Compound, System, Theory, Remark, "Relaxed S-H bond length, charge 0 [Å]", "ωe of the S-H stretch, charge state 0 [cm^-1]", "Anharmonic S-H stretch LVM frequency, charge state 0 [cm^-1]", "Harmonic S–deuterium stretch wavenumber, q = 0 [cm^-1]", Anharmonic S-D stretch wavenumber at charge state 0 [cm^-1]
SH-treated Ga dangling bond (N3 back-bonded) near the Si₃N₄/GaN interface on the polar faces, 0.6 Å into the GaN from its (0001) gallium-face interface with Si₃N₄ (interface 1), DFT-r2SCAN, one site in one model; this method missed its lab check, 1.341, 2601, 2460, 1868, 1796